Compound, Symmetry, System, Functional, Remark, Electron work function [eV]
Fe5O8, -, "(110) film, about 10 Å thick, with Se for the outermost O", r2SCAN, doubtful, 6.09
HfRhPtIn, -, "(100) thin film, about 8 Å thick, with Tl for the outermost In", PBEsol, -, 4.31
tetragonal PdZrSb2, P4/nmm, "(100) surface, 6.3 Å film", r2SCAN+SOC, -, 4.47
Ti5Te4, I4/m, "(110) surface, 7.1 Å film", PBEsol, -, 3.79
cubic Mn2FeAs, F-43m, "(110) surface, 4.0 Å film", PBEsol+SOC, -, 4.13
MgSc2Co, P4/mmm, "(110) surface, 4.4 Å film", r2SCAN, doubtful, 3.45
tetragonal Sc3ZrPd2, P4/mmm, "(110) surface, 9.3 Å film", PBEsol, -, 3.54
CoPt2Cu, -, "(110) thin film, about 8 Å thick, with Ir for the outermost Co", PBEsol, -, 5.47